Simulation summary

With DFT-PBE, we obtain for Sn2CoMnO6 (space group R3, No. 146) (remark: not the ground state) a magnetization M of 0.8 μ_B/atom.